{"formula": "NbAs3O8", "sg": "Pc", "xc": "r2SCAN", "atomic volume [Å³/atom]": 12}
{"formula": "K₂Th₂S₅", "sg": "Cmce", "xc": "HSE06", "computed E_g (direct) [eV]": 2.00}
{"formula": "Y₂RuCd", "sg": "P4/mmm", "xc": "phonons alone in r2SCAN, at 300 K", "electron MFP at 300 K (r²SCAN, incl. SOC correction if any) [nm]": 6.8, "intrinsic (phonon-limited) resistivity ρ_e-ph at T = 300 K (r²SCAN plus SOC correction, if any) [μΩ·cm]": 20.02}
{"formula": "half-Heusler lithium zinc arsenide", "sg": "F4̄3m", "xc": "r2SCAN", "bulk modulus B_0 [GPa]": 61}
{"formula": "MgZn₄Te₅", "sg": "P3m1", "case": "(112̄0) surface", "xc": "r2SCAN+rVV10", "valence band maximum below the vacuum level [eV]": 5.6}
{"formula": "LuZn₃GaO₆", "sg": "R3m", "xc": "r2SCAN", "bulk modulus B_0 [GPa]": 163}
{"formula": "PbZrO₄", "sg": "P2/c", "xc": "r2SCAN", "shear modulus of elasticity [GPa]": 61, "Young's modulus [GPa]": 161}
{"formula": "FeV₂O₆", "sg": "P1̄", "xc": "r2SCAN+U", "mass density [g cm⁻³]": 4.16, "energy above the lowest-energy combination of other phases [meV per atom]": 26}